Calculations on the initial uptake of tetrakis(tert-butoxo)hafnium with no inhibitor on bare Cu(111) versus 4H-SiC(0001), with one OH on each top Si atom (precursor gas at 10 Pa) with transition-state theory on r²SCAN+rVV10 (no better than guessing on published processes) (remark: this method missed its lab check on sticking probabilities; first steps on ideal surfaces, not a film's selectivity; this approach missed its lab check on selectivity) yield a log10 of the uptake rate ratio, Cu(111) versus hydroxyl-terminated SiC, 150 °C of 6.6 and a log10 of the uptake rate ratio, Cu(111) versus hydroxyl-terminated SiC, 250 °C of 6.5.